DFT results

compound & symmetry & system & theory & remark & result \\
\hline
Cs4RhCuC4 & P-3m1 & (11-20) surface, 11.2 Å film & DFT (LDA) & - & ionization energy 1.87 eV \\
monoclinic ZnTl$_{2}$Cl$_{4}$ & P2$_{1}$ & - & PW91 & doubtful: it includes the strain energy of another functional's geometry & energy of formation -1.16 eV/atom \\
monoclinic Mo$_{2}$W$_{2}$S$_{3}$Se$_{5}$ & Pm & neutral missing S atom (site 1 of 3), 24-atom cell, from the pure elements & PET-OMAD-S+D3(BJ) (machine-learned potential) & - & defect formation energy 3.86 eV \\
Cu & Fm-3m & (110) surface, 7.5 Å film & DFT-PBEsol & - & mean distance to the nearest neighbour 2.453 Å; distance between the film's outermost nuclei 6.125 Å; shortest distance between two atoms 2.451 Å \\
orthorhombic RbCsSiBrI$_{5}$ & Imm2 & - & PET-OMat-S+D3(BJ) (machine-learned potential) & - & energy of formation -1.18 eV/atom \\
B$_{2}$PN & - & freestanding sheet & DFT-PBE & - & lattice constant a 2.864 Å; mean distance to the nearest neighbour 1.564 Å; height between the outermost atoms 0.000 Å; mean distance from N to its 3 nearest neighbours 1.524 Å; mean distance from P to its 3 nearest neighbours 1.810 Å \\
alpha-Ga$_{2}$O$_{3}$ (0001) & R-3c & 9.1 Å film & PBE0@PBE & - & ionization energy 8.56 eV \\
HgP4 & P21/c & neutral Hg vacancy, 40-atom cell & DFT-r2SCAN & - & calculated widest gap near the Fermi level 0.915 eV; calculated gap between filled and empty levels 0.000 eV \\